Computed values

When Ba₂SrZn₃ [No. 123] is calculated with r2SCAN, the elastic constant C11 is 43.3 GPa, the elastic constant C12 is 15.7 GPa, the elastic constant C13 is 15.5 GPa, the elastic constant C33 is 43.8 GPa, the elastic constant C44 is 18.6 GPa and the elastic constant C66 is 21.0 GPa.